Calculations on a Zn atom (bonded to 4 O at 1.92 to 2.22 Å) in low-density a-InGaZnO4 model with ρ = 5.53 g·cm⁻³ (quenched sample no. 2, free of defects) with HSE06 on r²SCAN geometries (remark: such values missed their lab check; a learned potential made the glass) yield a quadrupole coupling C_Q of ⁶⁷Zn of -27.5 MHz.